a two-atom system of uncharged Al and La in free space (lowest-lying state found, central collision (b = 0), energy in the centre-of-mass frame) was studied in scalar-relativistic r2SCAN (remark: not checked against measurements; r2SCAN's free La atom has a configuration that isn't the lowest in CCSD(T)), where its distance of closest approach r0 at E = 1 eV equals 2.045 angstrom, its distance of closest approach r0 at E = 3 eV equals 1.905 angstrom, its distance of closest approach r0 at E = 10 eV equals 1.673 angstrom, its distance of closest approach r0 at E = 30 eV equals 1.414 angstrom and its distance of closest approach r0 at E = 100 eV equals 1.086 angstrom.

Within r²SCAN, a Ga atom (with a share of the trapped electrons; neighbours O at 1.85, 1.91 and 1.95 Å; nearest metal In at 2.75 Å; 1.55 Å from the defect) at an O vacancy (charge 0; the missing O was bonded to 2 In, 1 Ga and 1 Zn; nearest metals Ga at 1.6 Å, In at 1.7 Å, Zn at 2.1 Å, In at 2.5 Å and In at 3.5 Å) in In-Ga-Zn oxide (amorphous, 2:3:1 metal atomic ratio) (remark: not checked against measurements; a learned potential made the glass; with the core hole its sign may differ) is found to have a Ga 1s binding energy shift without final-state effects, relative to the Ga average in the defect-free film of -0.01 eV and an initial-state ΔBE(Ga 1s) vs. the same atom without the defect of 0.16 eV.

LiMg2Ga in Fm-3m (r2SCAN structure) was studied in GGA-PBEsol, where its ballistic conductance per unit area across the (001) plane equals 0.392 ×10¹⁵ S/m², its ballistic conductance per unit area across the (110) plane equals 0.393 ×10¹⁵ S/m² and its ballistic conductance per unit area across the (111) plane equals 0.389 ×10¹⁵ S/m².

Within r2SCAN+rVV10//rev-vdW-DF2, the loss of one H atom from adsorbed CH3OH to the W(110) surface, leaving CH2OH* and H* (remark: the same calculation in rev-vdW-DF2 missed its lab check) is found to have an intrinsic activation energy of the surface step, from the adsorbed reactant of 0.72 eV and an ETS relative to the gas-phase reactant of -0.33 eV.

heavily silicon-doped GaAs (F-43m, 1.4×10²¹ dopant atoms/cm³ on 6.25% of the gallium sites) (periodically repeated neutral dopants, lattice constants fixed at the undoped r2SCAN values, no SOC) was studied in r²SCAN (remark: the same calculation in HSE06 missed its lab check), where its BM shift (undoped host, RBA, same electron density n) equals 0.962 eV, its optical effective mass for the same electron doping modeled by a rigid Fermi-level shift in the undoped host equals 0.234 m0 and its unscreened plasma energy of the undoped host in the rigid-band approximation at the same electron concentration equals 2.84 eV.

An F atom (in F5Mo; bonded to Mo; one of 2 alike) of the adsorbed product of the step O-H* + MoF6 → O-MoF5* + HF on hydroxylated monoclinic HfO2(-111), with 2.3 terminal OH and 2.3 bridging OH per nm² (coverage 0.76 per nm²) was studied in HSE06 ΔSCF on r2SCAN+rVV10 geometries (remark: not checked against measurements; the product may have lower forms), where its F 1s CLS vs. Mo-bonded F in gas-phase MoF6 equals -3.42 eV.

Within transition-state theory on rev-vdW-DF2//r2SCAN+rVV10, the reaction FC6H4NH2* → FC6H4NH2 at a full inhibitor layer of FC6H4NH2 (bound by FC6H4NH2 + OH* → C6H5NF* + H2O; 3.6 per nm²) on OH-terminated amorphous Al2O3 (7.2 OH nm⁻²) (surface cell area 1.11 nm²) (remark: r2SCAN+rVV10 missed its lab check on layers' densities and losses; no saddle was found; one patch of a glass that a learned potential made; the loss may only thin the layer; the slab has a lower form; with estimated vibrations) is found to have a lg(r_net / s⁻¹) per site, competing pathways excluded, T = 150 °C of 4.9, a lg(r_net / s⁻¹) per site, competing pathways excluded, T = 250 °C of 7.6, a lg(r_net / s⁻¹) per site, competing pathways excluded, T = 350 °C of 9.4 and a lg(r_net / s⁻¹) per site, competing pathways excluded, T = 450 °C of 10.7.

Within transition-state theory on HSE06-D3(BJ)//r2SCAN+rVV10, the reaction O-H* + Hf(NMe2)4 → O-Hf(NMe2)3* + HNMe2 (Hf(NMe2)4 = tetrakis(dimethylamido)hafnium) at a full inhibitor layer of butylphosphonic acid (bound by BuPO3H2 + OH* → PC4H10O3* + H2O; 4.5 per nm²) on hydroxylated monoclinic ZrO2(-111) with 4.5 bridging OH nm⁻² (at a gas pressure of 10 Pa, in a 1.33 nm² simulation cell) (remark: not checked against measurements; from a constrained structure, not a true saddle; the final products' energy is unknown; the reference layer relaxed to a lower form; with estimated vibrations) is found to have a lg(r_net / s⁻¹) per site, competing pathways excluded, T = 150 °C of -134.0, a lg(r_net / s⁻¹) per site, competing pathways excluded, T = 250 °C of -110.0 and a lg(r_net / s⁻¹) per site, competing pathways excluded, T = 350 °C of -93.6.

The reaction N-H* + TaCl5 → N-TaCl4* + HCl on amorphous Si3N4 with 4.3×10¹⁴ cm⁻² NH2 and 4.3×10¹⁴ cm⁻² NH (surface cell area 1.16 nm²) was studied in rev-vdW-DF2//r2SCAN+rVV10 (remark: not checked against measurements; its edge-sharing tetrahedra may be unusually reactive; one patch of a glass that a learned potential made; the slab has a lower form), where its reaction energy including product desorption, relative to the separated reactants equals -0.61 eV.

W on free-standing pristine graphene under +4% biaxial strain (tensile) was studied in r2SCAN+rVV10 (remark: this method missed its lab check), where its binding strength at the deepest site, measured from the isolated atom (positive if bound) equals 0.85 eV, its ETS − E_free atom for penetration through the sheet equals 2.79 eV, its E_f at the lowest-energy site (μ_W = bulk W) equals 7.51 eV and its transition-state energy for passing through the sheet, relative to bulk W equals 11.15 eV.

Within GGA-PBEsol, α-PbO2-structured TiO2 with 1 Te replacing Ti for every 8 formula units (fully relaxed) (remark: the same calculation in r2SCAN+rVV10 missed its lab check; these methods wrongly put other TiO2 phases below rutile; the α-PbO2-type cell's phonons weren't tested) is found to have a ΔE_tot w.r.t. the rutile-type phase of -21.4 meV per formula unit.

Within r²SCAN, an O atom (bonded to 3 Ga and 1 Zn; 3.05 Å from the defect) at an O vacancy (charge +2; the missing O was bonded to 1 In and 2 Ga; nearest metals In at 1.8 Å, Ga at 2.1 Å, Ga at 2.9 Å, Zn at 3.2 Å and Ga at 3.3 Å) in In-Ga-Zn oxide (amorphous, 1:2:1 metal atomic ratio) (remark: not checked against measurements; a learned potential made the glass; without the cell's charged background, about 0.2 eV higher per unit of positive charge; with the core hole its sign may differ) is found to have an O 1s binding energy shift without final-state effects, relative to the O average in the defect-free film of 0.47 eV and an initial-state ΔBE(O 1s) vs. the same atom without the defect of 0.00 eV.

Within RPBE, Rh-site Al at a CsCl-type RhAl asymmetrical GB (Σ75, (3 -4 0)/(2 -11 10), 52.2°) (most stable configuration found, antisite areal density 1.5 nm⁻²) (remark: not checked against measurements; a lower structure may exist) is found to have a per-antisite average segregation energy relative to a bulk RhAl substitutional site (negative values favour segregation) of -2.46 eV.

Within HSE06 on r2SCAN geometries, an O atom (bonded to 2 Ga and 1 Zn; 3.89 Å from the defect) at interstitial H (charge -1; as H on metal; nearest metals Zn at 1.6 Å, Zn at 1.7 Å, Zn at 3.0 Å, Ga at 3.1 Å and Zn at 3.2 Å) in amorphous form of InGaZnO4 (remark: such values missed their lab check; a learned potential made the glass; usually not the lowest form at this charge) is found to have an electric quadrupole coupling constant C_Q of the O-17 nucleus of 4.82 MHz.

Within r2SCAN+rVV10//rev-vdW-DF2, the elementary step CH2C* → CH2* + C* on NiSi(111) with mixed Ni/Si termination (remark: not checked against measurements; the surface itself rearranges) is found to have a reaction energy at infinite separation of the adsorbed species of 0.21 eV.

An O atom (bonded to 1 In, 1 Ga and 2 Zn; 3.59 Å from the defect) at an O vacancy holding two H (charge 0; as two H on metals; the missing O was bonded to 1 In, 1 Ga and 2 Zn; nearest metals Ga at 1.8 Å, Zn at 1.8 Å, Zn at 2.5 Å, In at 2.9 Å and Zn at 3.5 Å) in amorphous In-Ga-Zn oxide (In:Ga:Zn = 1:3:6) was studied in HSE06 on r2SCAN geometries (remark: such values missed their lab check; a learned potential made the glass; includes a lasting rearrangement of the glass), where its electric quadrupole coupling constant C_Q of the O-17 nucleus equals 3.28 MHz.

hexagonal HfCo3B2 in No. 191 (cell and coordinates from the r²SCAN meta-GGA) was studied in r2SCAN + Boltzmann transport with a constant mean free path (remark: this method missed its lab check; the lattice has imaginary phonons at 295 K in one or more functionals; the bands' parts of the mean Hall coefficient nearly cancel, so unequal scattering could change even its sign; so anisotropic that a polycrystal's value can lie far from the mean), where its apparent charge-carrier density from the modulus of the mean Hall constant at 295 K equals 10.0 ×10²² cm⁻³ and its Hall mobility per nm of mean free path at 295 K equals 0.523 cm2/V·s.

the gas-phase ion-pair process e⁻ + SnF(OH)3 → SnF(OH)2⁺ + OH⁻ + e⁻ was studied in r2SCAN-D4//ωB97X-D3(BJ) (remark: not checked against measurements), where its thermochemical reaction threshold ΔE(0 K) equals 10.66 eV.

Within r²SCAN, trigonal SiO2 (silica) in No. 152 (α-quartz type, equibiaxial tensile strain in the (0001) plane, relaxed along the plane normal) is found to have a strain energy Es at biaxial strain ε = 6.2% of 24.6 meV atom⁻¹, a strain energy Es at biaxial strain ε = 6.5% of 26.7 meV atom⁻¹, a strain energy Es at biaxial strain ε = 7% of 31.3 meV atom⁻¹, a strain energy Es at biaxial strain ε = 8% of 42.3 meV atom⁻¹, a strain energy Es at biaxial strain ε = 10% of 71.3 meV atom⁻¹ and a strain energy Es at biaxial strain ε = 12% of 109.1 meV atom⁻¹.

The reaction RuCp2 → C10H9Ru* + H* (by C-H scission, with the H going to the surface's N; RuCp2 = bis(cyclopentadienyl)ruthenium) at a full inhibitor layer of pyridine (bound by pyridine → C5H4N* + ½ H2; 4.5 per nm²) on bare TiN(100) (1.78 nm² cell) was studied in r2SCAN+rVV10 (remark: not checked against measurements; from a constrained structure, not a true saddle), where its transition-state energy relative to the separated reactants equals 3.40 eV, its activation barrier from the adsorbed state equals 4.02 eV and its change in transition-state energy due to the inhibitor (inhibited − uninhibited, most favorable site on each) equals 3.16 eV.

Within r2SCAN ΔSCF on r2SCAN+rVV10 geometries, an O atom (in C5H7O2; bonded to C, and to In of the surface; one of 2 alike) of reacted acetylacetone (enol) (split into C5H7O2 (on In) and H (on O)) on bare (111) surface of cubic bixbyite In2O3 (surface coverage 0.56 nm⁻²) (remark: not checked against measurements; other products may be lower) is found to have a core-level shift (CLS) of O 1s with respect to O bound to C in the free acetylacetone molecule of -0.46 eV, an initial-state part of the O 1s shift (relative to O bonded to C in gaseous Hacac) of 0.96 eV and a final-state (screening) part of the O 1s shift (relative to O bonded to C in gaseous Hacac) of -1.42 eV.

Within a collision-limit estimate on CCSD(T)//PBE0-D3(BJ), the gas-phase reaction SnF3(OH) → SnF2(OH) + F (remark: not checked against measurements) is found to have a log10 of an upper bound on the high-pressure rate constant in s⁻¹ at 200 °C of -33.1, a log10 of an upper bound on the high-pressure rate constant in s⁻¹ at 300 °C of -24.3 and a log10 of an upper bound on the high-pressure rate constant in s⁻¹ at 400 °C of -18.1.

A gadolinium-for-germanium substitution in alpha-germanium telluride (atoms exchanged with reservoirs of the pure elements) was studied in r2SCAN+rVV10 with HSE06 band edges (remark: the guest's 4f shell is frozen; not checked against measurements), where its defect formation energy with EF halfway between the VBM and CBM equals -2.99 eV and its most stable charge state with the Fermi level at midgap equals 1 e.

Within PBE0-D3(BJ), gaseous Ta((CH3)3CN)(N(CH3)2)3 is found to have a permanent electric dipole moment of 1.49 D, a HOMO level of -5.67 eV, a theoretical HOMO–LUMO separation of 5.37 eV, a vibrational zero-point energy of 975.5 kJ/mol and a standard absolute entropy, 298 K of 642 J/(mol K).

Within ωB97M-V//ωB97X-D3(BJ), the gas-phase dissociation MoCl(OH)⁺ → Mo(OH)⁺ + Cl (remark: not checked against measurements) is found to have a reaction energy for dissociation at 0 K of 3.76 eV.

gaseous Mo(CO)3(CNMe)⁺ (doublet, cation of: tricarbonyl(methyl isocyanide)molybdenum) was studied in ωB97M-V//ωB97X-D3(BJ), where its electronic energy difference E(quartet) − E(doublet) equals 0.26 eV.

Within r2SCAN ΔSCF on r2SCAN+rVV10 geometries, a surface Al atom (bonded to 6 Ru and 4 Al, and to C of the adsorbate; level with the adsorbate-free surface's top heavy atom) beside reacted ZnMe2 (split into CH3Zn (on Ru) and CH3 (on Al and Ru)) on bare RuAl(110) surface (surface coverage 1.00 nm⁻²) (remark: its lab check passed, but had no case like this; its calibration, in a metal, may not carry over; other products may be lower) is found to have an Al 2p3/2 binding energy (referenced to the Fermi level, calibrated to one measured line) of 72.31 eV.

Within HSE06 on r2SCAN geometries, an O atom (bonded to 1 In and 2 Ga; 2.90 Å from the defect) at an O vacancy (charge 0; the missing O was bonded to 1 In and 2 Ga; nearest metals Ga at 1.4 Å, Ga at 1.6 Å, In at 2.6 Å, In at 3.8 Å and In at 3.9 Å) in a-InGaO (In:Ga = 1:1) (remark: such values missed their lab check; a learned potential made the glass) is found to have an electric quadrupole coupling constant C_Q of the O-17 nucleus of 4.97 MHz.

gas-phase negative ion formation via e⁻ + HfOBr → HfO⁻ + Br was studied in CCSD(T)//ωB97X-D3(BJ) (remark: not checked against measurements; includes a large, rough spin-orbit shift), where its thermochemical reaction threshold ΔE(0 K) equals 2.86 eV.

Within HSE, Zr on Y's site in cubic Y2O3 in Ia-3 (in its lowest form at each charge) (remark: its two charges lie on unlike sites or axes; not checked against measurements) is found to have a transition level ε(0/+1) measured from the VBM of 5.14 eV, a ∂(ε(+1/0) − E_VBM)/∂P of 15 meV/GPa and a d[EC − ε(+1/0)]/dP of 14 meV/GPa.

Within HSE06 on r2SCAN geometries, an O atom (bonded to 3 In and 1 Zn; 3.74 Å from the defect) at an O vacancy holding one H (charge -1; as H on metal; the missing O was bonded to 4 In; nearest metals In at 1.9 Å, In at 2.0 Å, In at 2.3 Å, In at 2.3 Å and Ga at 3.5 Å) in In-Ga-Zn oxide (amorphous, 3:1:2 metal atomic ratio) (remark: such values missed their lab check; a learned potential made the glass; metals trap two of the electrons, and in HSE06 such forms are almost never as stable as charge +1) is found to have an electric quadrupole coupling constant C_Q of the O-17 nucleus of -1.69 MHz.

Within RPBE on rescaled r2SCAN geometries, an unsupported (111) film with a thickness of 0.74 nm, made of cubic NiAl (nickel monoaluminide) in No. 221 (9 atomic planes, Al termination on each side, ordered H adsorption on the top surface at 7.1 atoms nm⁻²) (remark: not checked against measurements) is found to have a surface binding energy per adsorbed H atom with respect to ½ H2 (negative if favourable, not ZPE-corrected) of -0.22 eV.